TaWMo2As4 in Pmm2, on the lattice of TaWMo2P4 by PBE → average nearest-neighbor distance ⟨dNN⟩ 2.476 Å, mean distance between the arsenic site and the 6 closest atoms 2.483 Å
CdZnAs2S7 in C2, on the lattice of CdZnV2S7 by PBEsol → average nearest-neighbor distance ⟨dNN⟩ 2.224 Å, mean distance between the arsenic site and the 4 closest atoms 2.449 Å
NiCdSb3 in I4mm, on the lattice of PtCdSb3 by rVV10 → average nearest-neighbor distance ⟨dNN⟩ 2.748 Å, mean distance between the nickel site and the 10 closest atoms 3.017 Å
KH2PO3S in Cm, +1% biaxial strain in the (010) plane, other dimensions held by PBEsol → average nearest-neighbor distance ⟨dNN⟩ 1.508 Å, distance from phosphorus to the closest atom in its first coordination shell 1.555 Å, longest center-to-vertex distance in the P coordination polyhedron 1.583 Å
CoNiGe2 in Pmn21, +2% biaxial strain in the (001) plane, other dimensions held by PBE → average nearest-neighbor distance ⟨dNN⟩ 2.366 Å, distance from nickel to the closest atom in its first coordination shell 2.354 Å, longest center-to-vertex distance in the Ni coordination polyhedron 2.912 Å
CoZnTe2 in P-4m2, on the lattice of MnZnTe2 by PBEsol → average nearest-neighbor distance ⟨dNN⟩ 2.611 Å, mean distance between the cobalt site and the 4 closest atoms 2.580 Å
Ti5C2N3 in C2/m, +1.5% biaxial strain in the (001) plane, other dimensions held by r2SCAN → average nearest-neighbor distance ⟨dNN⟩ 2.127 Å, distance from carbon to the closest atom in its first coordination shell 2.110 Å, longest center-to-vertex distance in the C coordination polyhedron 2.168 Å
InGa3AlP5 in R3m, +2.25% biaxial strain in the (0001) plane, other dimensions held by r2SCAN → average nearest-neighbor distance ⟨dNN⟩ 2.397 Å, distance from phosphorus to the closest atom in its first coordination shell 2.370 Å, longest center-to-vertex distance in the P coordination polyhedron 2.569 Å
LaYO3 (lanthanum yttrium oxide) in P3m1, +2.4% uniaxial strain along [1-100], other dimensions held by PBE → average nearest-neighbor distance ⟨dNN⟩ 2.341 Å, distance from lanthanum to the closest atom in its first coordination shell 2.372 Å, longest center-to-vertex distance in the La coordination polyhedron 2.634 Å
FeMoPBi in P3m1, +3.38% shear strain between [0001] and [1-100] by PBEsol → average nearest-neighbor distance ⟨dNN⟩ 2.391 Å, distance from molybdenum to the closest atom in its first coordination shell 2.424 Å, longest center-to-vertex distance in the Mo coordination polyhedron 2.972 Å
WMoSTe3 in P3m1, +2% uniaxial strain along [11-20], other dimensions held by rev-vdW-DF2 → average nearest-neighbor distance ⟨dNN⟩ 2.632 Å, distance from sulfur to the closest atom in its first coordination shell 2.461 Å, longest center-to-vertex distance in the S coordination polyhedron 2.475 Å
Zr2FeB2 in P4/mbm, +2.4% shear strain between [001] and [100] by PBE → average nearest-neighbor distance ⟨dNN⟩ 2.213 Å, distance from zirconium to the closest atom in its first coordination shell 2.475 Å, longest center-to-vertex distance in the Zr coordination polyhedron 2.531 Å
HfSnO4 in P21, on the lattice of HfTiO4 by PBEsol → average nearest-neighbor distance ⟨dNN⟩ 2.017 Å, mean distance between the tin site and the 7 closest atoms 2.094 Å
HgBrI in P-4m2, on the lattice of HgClI by PBE+D3(BJ) → average nearest-neighbor distance ⟨dNN⟩ 2.727 Å, mean distance between the bromine site and the 2 closest atoms 2.652 Å
ordered NiGe0.25Si0.75 in Pm, +1.5% uniaxial strain along [001], other dimensions held by LDA → average nearest-neighbor distance ⟨dNN⟩ 2.262 Å, distance from nickel to the closest atom in its first coordination shell 2.240 Å, longest center-to-vertex distance in the Ni coordination polyhedron 2.759 Å
MoW3S2Se6, sheet, +1.5% biaxial strain in its plane by PBE → average nearest-neighbor distance ⟨dNN⟩ 2.490 Å, distance between the outermost atomic planes 3.375 Å, distance from selenium to the closest atom in its first coordination shell 2.550 Å, longest center-to-vertex distance in the Se coordination polyhedron 2.571 Å
ordered InOCl0.5Br0.5 in Pmm2, +0.75% shear strain between [100] and [001] by PBE+D3(BJ) → average nearest-neighbor distance ⟨dNN⟩ 2.308 Å, distance from indium to the closest atom in its first coordination shell 2.155 Å, longest center-to-vertex distance in the In coordination polyhedron 2.268 Å
K2CaC2O6 in R-3m, -3% biaxial strain in the (10-10) plane, other dimensions held by PBEsol → average nearest-neighbor distance ⟨dNN⟩ 1.643 Å, distance from potassium to the closest atom in its first coordination shell 2.739 Å, longest center-to-vertex distance in the K coordination polyhedron 2.909 Å
AgCoO2 (silver cobalt oxide) in R-3m, on the lattice of NaCoO2 by r2SCAN → average nearest-neighbor distance ⟨dNN⟩ 2.012 Å, mean distance between the silver site and the 6 closest atoms 2.356 Å
HfZr2NbO8 in Pmm2, +1.6% uniaxial strain along [001], other dimensions held by PBE → average nearest-neighbor distance ⟨dNN⟩ 2.060 Å, distance from hafnium to the closest atom in its first coordination shell 2.061 Å, longest center-to-vertex distance in the Hf coordination polyhedron 2.064 Å
NiCO3 (nickel carbonate) in R-3c, +4.5% shear strain between [11-20] and [1-100] by PBEsol → average nearest-neighbor distance ⟨dNN⟩ 1.438 Å, distance from nickel to the closest atom in its first coordination shell 2.010 Å, longest center-to-vertex distance in the Ni coordination polyhedron 2.082 Å
Ge2N2O in Cmc21, on the lattice of Ti2N2O by PBEsol → average nearest-neighbor distance ⟨dNN⟩ 1.847 Å, mean distance between the germanium site and the 4 closest atoms 1.878 Å
ZrTa4C5 in R-3m, +2.4% uniaxial strain along [0001], other dimensions held by r2SCAN → average nearest-neighbor distance ⟨dNN⟩ 2.259 Å, distance from tantalum to the closest atom in its first coordination shell 2.241 Å, longest center-to-vertex distance in the Ta coordination polyhedron 2.268 Å
4H-Au in P63/mmc by PBEsol (remark: doubtful) → average nearest-neighbor distance ⟨dNN⟩ 2.868 Å, mean distance between the gold site and the 12 closest atoms 2.886 Å
Mo3ReS8 in Imm2, +1.5% uniaxial strain along [100], other dimensions held by PBE+D3(BJ) → average nearest-neighbor distance ⟨dNN⟩ 2.393 Å, distance from molybdenum to the closest atom in its first coordination shell 2.399 Å, longest center-to-vertex distance in the Mo coordination polyhedron 2.433 Å
MnPS3 (manganese phosphorus trisulfide) in C2/m, +3% biaxial strain in the (001) plane, other dimensions held by rev-vdW-DF2 → average nearest-neighbor distance ⟨dNN⟩ 2.170 Å, distance from sulfur to the closest atom in its first coordination shell 2.058 Å, longest center-to-vertex distance in the S coordination polyhedron 2.060 Å
GaAl2PAs2 in P3m1, +2% biaxial strain in the (0001) plane, other dimensions held by PBEsol → average nearest-neighbor distance ⟨dNN⟩ 2.437 Å, distance from phosphorus to the closest atom in its first coordination shell 2.381 Å, longest center-to-vertex distance in the P coordination polyhedron 2.441 Å
ordered W0.5Mo1.5IrPt in Pmm2, +3.6% uniaxial strain along [010], other dimensions held by PBEsol → average nearest-neighbor distance ⟨dNN⟩ 2.742 Å, distance from molybdenum to the closest atom in its first coordination shell 2.741 Å, longest center-to-vertex distance in the Mo coordination polyhedron 2.834 Å
PtAgCu2 in R3m, on the lattice of NiAgCu2 by PBEsol → average nearest-neighbor distance ⟨dNN⟩ 2.494 Å, mean distance between the platinum site and the 12 closest atoms 2.653 Å
SnSi2C3 in P3m1, on the lattice of GeSi2C3 by PBEsol → average nearest-neighbor distance ⟨dNN⟩ 1.856 Å, mean distance between the tin site and the 4 closest atoms 2.032 Å
Fe9PtPd2 in Cmmm, +3.6% shear strain between [100] and [010] by PBEsol → average nearest-neighbor distance ⟨dNN⟩ 2.573 Å, distance from platinum to the closest atom in its first coordination shell 2.581 Å, longest center-to-vertex distance in the Pt coordination polyhedron 2.627 Å
RuRhTi2 in P4/mmm, on the lattice of RuRhAl2 by PBEsol → average nearest-neighbor distance ⟨dNN⟩ 2.573 Å, mean distance between the titanium site and the 8 closest atoms 2.573 Å